First-principles data

PET-OMat-S (machine-learned potential) predicts that a neutral interstitial nitrogen atom in Ir₃Fe (space group #221) (32-atom simulation cell, Fe-rich chemical potentials) has an energy of formation of 1.98 eV. LDA predicts that a (11-20)-oriented Ni₂La₂I surface (space group #187) (6.1 Å thick film) has a workfunction of 3.33 eV. r2SCAN predicts that the (100) surface of TaWMoSi6 (space group Fmm2) (4.6 Å film) has a surface energy γ of 2.21 J/m2. r2SCAN predicts that a neutral Cu vacancy in Cu3TeS3Cl (space group R3m) (32-atom cell, from the pure elements) has an energy of formation of 0.64 eV. PBEsol predicts that TiZrSi₂O₈ (space group #1) has a K0 of 11 GPa. PBE gives a (111) film of Co (about 8 Å thick, with Ni for the outermost Co) a net magnetization of 1.18 μB/atom. r2SCAN predicts that a (001)-oriented Cd₂P₃I surface (space group #15) (11.1 Å thick film) (remark: doubtful: a missing or small moment may come from starting with too little spin, or none) has an ionization energy of 5.10 eV. RPBE gives a (001)-oriented titanium orthosilicate surface (space group #4) (4.8 Å thick film) an electron affinity χ of 4.94 eV.